First-principles data

formula, space group, method, remark, formation energy referenced to the Imm2 phases of CdZn2Te3 and CdMg2Te3 [meV/atom]
Cd2MgZn3Te6, #1, LDA, doubtful: it includes the strain energy of another functional's geometry, 6.585